When gaseous AlF3(CO) (name: carbonyltrifluoroaluminium) is calculated with binary-encounter-Bethe (BEB) theory on G0W0 levels//ωB97X-D3(BJ) (remark: not checked against measurements), the total electron-impact ionization cross section at 200 eV is 7.46 Å², the total electron-impact ionization cross section at 500 eV is 4.87 Å² and the total electron-impact ionization cross section at 1000 eV is 3.09 Å².
We ran binary-encounter-Bethe (BEB) theory on G0W0 levels//ωB97X-D3(BJ) on gaseous CH3F (name: fluoromethane) (remark: not checked against measurements) and found that its total electron-impact ionization cross section at 200 eV is 3.56 Å², its total electron-impact ionization cross section at 500 eV is 2.24 Å² and its total electron-impact ionization cross section at 1000 eV is 1.40 Å².
When gaseous C3H8 (name: propane) is calculated with binary-encounter-Bethe (BEB) theory on G0W0 levels//ωB97X-D3(BJ) (remark: not checked against measurements), the total electron-impact ionization cross section at 200 eV is 7.00 Å², the total electron-impact ionization cross section at 500 eV is 4.06 Å² and the total electron-impact ionization cross section at 1000 eV is 2.45 Å².
We ran binary-encounter-Bethe (BEB) theory on G0W0 levels//ωB97X-D3(BJ) on gaseous CF3COOH (name: trifluoroacetic acid) (remark: not checked against measurements) and found that its total electron-impact ionization cross section at 200 eV is 8.75 Å², its total electron-impact ionization cross section at 500 eV is 5.74 Å² and its total electron-impact ionization cross section at 1000 eV is 3.65 Å².
When gaseous SiMeF3 (name: trifluoro(methyl)silane) is calculated with binary-encounter-Bethe (BEB) theory on G0W0 levels//ωB97X-D3(BJ) (remark: not checked against measurements), the total electron-impact ionization cross section at 200 eV is 7.41 Å², the total electron-impact ionization cross section at 500 eV is 4.74 Å² and the total electron-impact ionization cross section at 1000 eV is 2.98 Å².
When gaseous RuO3F2 (name: difluorotrioxoruthenium) is calculated with binary-encounter-Bethe (BEB) theory on G0W0 levels//ωB97X-D3(BJ) (remark: not checked against measurements; spin-contaminated), the total electron-impact ionization cross section at 200 eV is 9.81 Å², the total electron-impact ionization cross section at 500 eV is 6.42 Å² and the total electron-impact ionization cross section at 1000 eV is 4.07 Å².
We ran binary-encounter-Bethe (BEB) theory on G0W0 levels//ωB97X-D3(BJ) on gaseous Al(CF3)3 (name: tris(trifluoromethyl)aluminium) (remark: not checked against measurements) and found that its total electron-impact ionization cross section at 200 eV is 15.6 Å², its total electron-impact ionization cross section at 500 eV is 10.4 Å² and its total electron-impact ionization cross section at 1000 eV is 6.63 Å².